First-principles data

BLYP run on CsAuH₃ (space group #139) finished: enthalpy of formation = -0.25 eV/atom